Computed values

SiN(CH3)2* dissociation to N(CH3)2* + Si* at the (111) surface of molybdenum | harmonic transition-state theory on optB88-vdW//rev-vdW-DF2 (remark: the same calculation in rev-vdW-DF2 missed its lab check on barriers) | log10 k_fwd (s⁻¹) at 200 °C 10.1 | log10 k_fwd (s⁻¹) at 300 °C 10.7 | log10 k_fwd (s⁻¹) at 400 °C 11.1 | log10 of the reverse rate constant in s⁻¹ at 300 °C, per site at unit coverages 6.6
splitting of Si(CH3)(OH)* into co-products CH3* and SiOH* on the (0001) face of ruthenium | harmonic transition-state theory on optB88-vdW//rev-vdW-DF2 (remark: the same calculation in rev-vdW-DF2 missed its lab check on barriers) | log10 k_fwd (s⁻¹) at 200 °C 8.5 | log10 k_fwd (s⁻¹) at 300 °C 9.3 | log10 k_fwd (s⁻¹) at 400 °C 9.8 | log10 of the reverse rate constant in s⁻¹ at 300 °C, per site at unit coverages 6.4